{"compound": "CsCu2Br3", "space_group": "Cmcm", "method": "GGA-PBEsol", "directional harmonic mean hole mass ⟨1/m_h*⟩⁻¹ [m_0]": 1.866}
{"compound": "rubidium aluminate (RbAlO₂)", "space_group": "Fd-3m", "system": "+1.6% equibiaxial strain in (111)", "method": "GGA-PBE", "remark": "doubtful", "directional harmonic mean hole mass ⟨1/m_h*⟩⁻¹ [m_0]": 1.549}
{"compound": "laffittite (AgHgAsS₃)", "system": "(001) in-plane biaxial strain of +1%, no out-of-plane cell relaxation", "method": "mBJ", "directional harmonic mean hole mass ⟨1/m_h*⟩⁻¹ [m_0]": 1.414}
{"compound": "TiSi₃O₈", "space_group": "R-3m", "system": "(11-20) in-plane biaxial strain of -2.25%, no out-of-plane cell relaxation", "method": "GGA-PBEsol", "directional harmonic mean hole mass ⟨1/m_h*⟩⁻¹ [m_0]": 1.984, "E(ε) − E(0) [meV atom⁻¹]": -8.197, "average of the two in-plane principal stresses (tension taken as positive) [GPa]": 0.505}
{"compound": "Li₅PS₄Cl₂", "space_group": "Amm2", "system": "-1% equibiaxial strain in (001)", "method": "GLLB-SC", "directional harmonic mean hole mass ⟨1/m_h*⟩⁻¹ [m_0]": 1.506}
{"compound": "ordered Hf₀.₂₅Ti₀.₇₅O₂", "space_group": "C222", "method": "SCAN", "remark": "doubtful", "directional harmonic mean hole mass ⟨1/m_h*⟩⁻¹ [m_0]": 2.449}
{"compound": "CdB₂I₈", "space_group": "P-3m1", "method": "PBEsol+D3(BJ)", "remark": "doubtful", "directional harmonic mean hole mass ⟨1/m_h*⟩⁻¹ [m_0]": 1.089}
{"compound": "MgScGaO₄", "space_group": "R3m", "system": "+4.5% uniaxial deformation along [0001]", "method": "TPSS", "directional harmonic mean hole mass ⟨1/m_h*⟩⁻¹ [m_0]": 2.721}
{"compound": "ordered Ga₀.₅Al₀.₅N", "space_group": "P3m1", "method": "GGA-PBE", "directional harmonic mean hole mass ⟨1/m_h*⟩⁻¹ [m_0]": 0.723}
{"compound": "B₃N₂P", "space_group": "Cm", "system": "-2.4% uniaxial deformation along [010]", "method": "LDA", "remark": "doubtful", "directional harmonic mean hole mass ⟨1/m_h*⟩⁻¹ [m_0]": 0.370}
{"compound": "SnZnO2", "space_group": "P4mm", "method": "LDA", "remark": "doubtful", "directional harmonic mean hole mass ⟨1/m_h*⟩⁻¹ [m_0]": 1.080}
{"compound": "Bi2MnGeTe5", "space_group": "P3m1", "method": "GGA-PBEsol", "directional harmonic mean hole mass ⟨1/m_h*⟩⁻¹ [m_0]": 0.099, "largest local spin magnetic moment μ_spin [μB]": 4.478}
{"compound": "ordered Mg₀.₅Zn₀.₅SnO₃", "space_group": "R3", "system": "at 4 gigapascals", "method": "GGA-PBEsol", "directional harmonic mean hole mass ⟨1/m_h*⟩⁻¹ [m_0]": 1.954}
{"compound": "Al₃P₂As", "space_group": "P3m1", "system": "[11-20]–[1-100] shear strain: +2.25%", "method": "LDA", "directional harmonic mean hole mass ⟨1/m_h*⟩⁻¹ [m_0]": 0.329, "E(ε) − E(0) [meV atom⁻¹]": 1.686, "shear stress τ [GPa]": 1.157}
{"compound": "NaCdP", "space_group": "P6₃mc", "method": "GGA-PBEsol", "remark": "doubtful: the gap is so narrow that the bands may be inverted", "directional harmonic mean hole mass ⟨1/m_h*⟩⁻¹ [m_0]": 0.123}
{"compound": "Ge3Si3N8", "space_group": "C2", "system": "+1.2% uniaxial strain along [001]", "method": "GLLB-SC", "remark": "doubtful", "directional harmonic mean hole mass ⟨1/m_h*⟩⁻¹ [m_0]": 1.338}